cubic perovskite AgMgF3, constrained to the NaMgF3 lattice / SevenNet-l3i5 (machine-learned potential) / shear modulus (Hill average) 38.54 GPa / Young's modulus (Hill average) 100.6 GPa / elastic constant C11 151.4 GPa / elastic constant C12 53.70 GPa / elastic constant C44 32.87 GPa / Poisson's ratio (Hill average) 0.306
Sr3Ti2SnO9 (space group P4/mmm, tetragonal) / DFT-PBEsol / density 5.574 g/cm³ / mean distance to the nearest neighbour 2.114 Å / lattice constant a 3.956 Å / lattice constant c 11.83 Å / mean distance from the Sr site to its 12 nearest neighbours 2.795 Å